Formula; Symmetry; Case; Theory; Calculated band gap [eV]
tetragonal Ba-Sr-Ca compound BaSr2Ca3; P4/mmm; (110) surface plane, 6.5 Å film; r2SCAN+SOC; 0.0